Simulation summary

Calculations on Cr6IrRh [Pm-3, No. 200] with RPA@r2SCAN yield an energy of mixing from Cr3Ir and Cr3Rh in the Pm-3n structure of 1.332 meV/atom.